Calculated properties

Calculations on the removal of one surface atom as Al(g) on clean Al(111) surface after uptake of 1.2 H atoms/nm² (periodic surface cell, 0.83 nm² in area) with rev-vdW-DF2//r2SCAN+rVV10 (remark: not checked against measurements; an upper bound) yield a removal energy (at the easiest site found, with any ligands taken from the surface) of 3.57 eV. With HSE06//r2SCAN+rVV10, we obtain for the removal of one surface atom as H2O(g) on initially clean α-MoO3(010) surface after adsorption of 7.0 HF molecules per nm² (periodic surface cell, 1.29 nm² in area) (remark: not checked against measurements; a rebuilt layer, which a real surface needn't reach; an upper bound; the slab may be too thin) a removal energy (at the easiest site found, with any ligands taken from the surface) of 0.60 eV. With RPBE//r2SCAN+rVV10, we obtain for the removal of one surface atom as NO(g) on TiN(100) from a bare start, with 8.4 N per nm² substituted, each by 2 O (periodic surface cell, 0.71 nm² in area) (remark: not checked against measurements; a rebuilt layer, which a real surface needn't reach; an upper bound) a removal energy (at the easiest site found, with any ligands taken from the surface) of 8.24 eV. Calculations on the removal of one surface atom as H2O(g) on HCl/In2O3(111) (bixbyite phase, coverage 3.4 nm⁻², clean starting surface) (periodic surface cell, 1.78 nm² in area) with HSE06//r2SCAN+rVV10 (remark: not checked against measurements; an upper bound) yield a removal energy (at the easiest site found, with any ligands taken from the surface) of 0.66 eV. With r2SCAN+rVV10, we obtain for the removal of one surface atom as SnCl4(g) on hydroxylated rutile SnO2(110), with 4.7 terminal OH and 4.7 bridging OH per nm², after replacing 7.0 OH per nm² by Cl (periodic surface cell, 1.29 nm² in area) (remark: not checked against measurements; an upper bound; sensitive to the slab's thickness) a removal energy (at the easiest site found, with any ligands taken from the surface) of 6.23 eV. Calculations on the removal of one surface atom as SiCl(g) on Cl-exchanged Si(100)-(2×1):H (one H per dimer atom) with 5.1 H per nm² converted to Cl (periodic surface cell, 1.18 nm² in area) with rev-vdW-DF2//r2SCAN+rVV10 (remark: not checked against measurements; an upper bound) yield a removal energy (at the easiest site found, with any ligands taken from the surface) of 5.70 eV. Calculations on the removal of one surface atom as H2O(g) on HCl/TiO2(110) (rutile, 3.5 molecules nm⁻² adsorbed on the clean surface) (periodic surface cell, 1.15 nm² in area) with r2SCAN+rVV10 (remark: not checked against measurements; a rebuilt layer, which a real surface needn't reach; an upper bound; sensitive to the slab's thickness) yield a removal energy (at the easiest site found, with any ligands taken from the surface) of 1.47 eV. Calculations on the removal of one surface atom as HfF4(g) on bare m-HfO2(001) in a rearranged geometry after 1:2 exchange of oxygen for fluorine at 11.4 O sites/nm² (periodic surface cell, 1.05 nm² in area) with RPBE//r2SCAN+rVV10 (remark: not checked against measurements; a rebuilt layer, which a real surface needn't reach; an upper bound) yield a removal energy (at the easiest site found, with any ligands taken from the surface) of 2.98 eV.